Simulation summary

bismuth titanium oxide glass (Ti/(Bi+Ti) = 0.5) was studied in r²SCAN+rVV10 (remark: a learned potential made the glass), where its Cahill–Pohl κ_min at 300 K equals 0.72 W/m·K, its Cahill minimum lattice thermal conductivity κ_min at high temperature equals 0.77 W/m·K, its longitudinal sound velocity equals 3.93 km s⁻¹ and its transverse acoustic velocity equals 2.07 km s⁻¹.
Within r²SCAN+rVV10, HfAlON glass (36.2 at.% Hf, 2.7 at.% Al, 30.6 at.% O and 30.6 at.% N) (remark: a learned potential made the glass) is found to have a Cahill–Pohl κ_min at 300 K of 0.92 W/m·K, a Cahill minimum lattice thermal conductivity κ_min at high temperature of 1.0 W/m·K, a longitudinal sound velocity of 4.85 km s⁻¹ and a transverse acoustic velocity of 2.55 km s⁻¹.
aluminum magnesium silicon oxide glass (Mg/(Al+Mg+Si) = 0.31, Si/(Al+Mg+Si) = 0.08) was studied in r²SCAN+rVV10 (remark: a learned potential made the glass), where its Cahill–Pohl κ_min at 300 K equals 1.4 W/m·K, its Cahill minimum lattice thermal conductivity κ_min at high temperature equals 1.8 W/m·K, its longitudinal sound velocity equals 7.45 km s⁻¹ and its transverse acoustic velocity equals 4.13 km s⁻¹.
Within r²SCAN+rVV10, amorphous Hf93Ti7 oxide (remark: a learned potential made the glass) is found to have a Cahill–Pohl κ_min at 300 K of 0.89 W/m·K, a Cahill minimum lattice thermal conductivity κ_min at high temperature of 0.99 W/m·K, a longitudinal sound velocity of 4.68 km s⁻¹ and a transverse acoustic velocity of 2.38 km s⁻¹.
aluminum barium hafnium oxide glass (Ba/(Al+Ba+Hf) = 0.38, Hf/(Al+Ba+Hf) = 0.16) was studied in r²SCAN+rVV10 (remark: a learned potential made the glass), where its Cahill–Pohl κ_min at 300 K equals 0.74 W/m·K, its Cahill minimum lattice thermal conductivity κ_min at high temperature equals 0.80 W/m·K, its longitudinal sound velocity equals 4.37 km s⁻¹ and its transverse acoustic velocity equals 2.34 km s⁻¹.
Within r²SCAN+rVV10, amorphous Si64Zr17Ca10Al9 oxynitride with 28% N (remark: a learned potential made the glass) is found to have a Cahill–Pohl κ_min at 300 K of 1.1 W/m·K, a Cahill minimum lattice thermal conductivity κ_min at high temperature of 1.4 W/m·K, a longitudinal sound velocity of 6.50 km s⁻¹ and a transverse acoustic velocity of 3.62 km s⁻¹.
Within r²SCAN+rVV10, hafnium zirconium titanium oxide glass (Hf0.6Zr0.28Ti0.12O2) (remark: a learned potential made the glass) is found to have a Cahill–Pohl κ_min at 300 K of 0.98 W/m·K, a Cahill minimum lattice thermal conductivity κ_min at high temperature of 1.1 W/m·K, a longitudinal sound velocity of 5.21 km s⁻¹ and a transverse acoustic velocity of 2.69 km s⁻¹.
Within r²SCAN+rVV10, titanium niobium silicon lanthanum oxide glass (Nb/(Ti+Nb+Si+La) = 0.2, Si/(Ti+Nb+Si+La) = 0.06, La/(Ti+Nb+Si+La) = 0.05) (remark: a learned potential made the glass) is found to have a Cahill–Pohl κ_min at 300 K of 1.1 W/m·K, a Cahill minimum lattice thermal conductivity κ_min at high temperature of 1.2 W/m·K, a longitudinal sound velocity of 5.73 km s⁻¹ and a transverse acoustic velocity of 3.13 km s⁻¹.